L21 GdPd2In, +1% biaxial strain in the (001) plane
functional: HSE06
calculated E_gap: 0.00 eV

4H-tin disulfide, +0.75% shear strain between [1-100] and [11-20]
functional: HSE06+D3
frequency of the lowest Γ-point optical mode (negative values denote imaginary frequencies): 19.87 cm-1

K2HgTe (potassium mercury telluride) (space group Fm-3m)
functional: LDA
electron effective mass m*: 0.32 m₀

Ti2FeIr2PdAl2 (space group P-4m2)
functional: HSEsol
mean atomic volume: 13.7 Å³/atom

Eu2Cu2SiGe (space group P-6m2)
functional: HSE06
remark: doubtful: it relaxed to a cell whose proportions differ from the given one's by over 8%
DOS near E_F (about ±0.2 eV): 0.488 states/eV per atom
spin polarisation in the vicinity of the Fermi level: 9.93 %
polycrystalline shear modulus in the Voigt-Reuss-Hill approximation: 29.05 GPa
polycrystalline Young's modulus (Hill): 74.46 GPa
elastic modulus C11: 107.8 GPa
elastic modulus C12: 59.44 GPa

Hf2TiC3 (hafnium titanium carbide) (space group I4/mmm)
functional: LDA
DOS near E_F (about ±0.2 eV): 0.142 states/eV per atom

YScCu2Ge2 (yttrium scandium copper germanide) (space group P3m1), on the lattice of YScAu2Ge2
functional: r2SCAN
remark: without LO-TO splitting
maximum zone-center phonon frequency (no LO-TO splitting): 223 cm-1

Li2MgGeSe4 (space group I-4)
functional: PBEsol
hole conductivity effective mass (directional harmonic mean): 0.512 m₀
polycrystalline shear modulus in the Voigt-Reuss-Hill approximation: 12.60 GPa
polycrystalline Young's modulus (Hill): 33.68 GPa
elastic modulus C11: 45.48 GPa
elastic modulus C12: 25.15 GPa
elastic modulus C13: 30.92 GPa